Computed values

Crystal & Symmetry & System & Functional & Density of states within about 0.4 eV of the Fermi energy [states/eV per atom] \\
\hline
AlInB2Sb4 & P-4m2 & 2 + 2 superlattice & GGA-PBE & 0.132 \\